First-principles data

At the r²SCAN level, orthorhombic Ba3Cu2F12 (space group Pnnm) shows an electron effective mass for density of states calculations of 21 mₑ, an electron effective density of states (Nc) at 300 K of 2.4e+21 cm⁻³, a splitting between the lowest CB and the next like-spin CB of 0.00 eV, a density of states effective mass of holes of 20 mₑ, an effective density of states in the valence band at 300 K of 2.3e+21 cm⁻³ and a VB1–VB2 splitting in the spin channel of the VBM of 0.00 eV.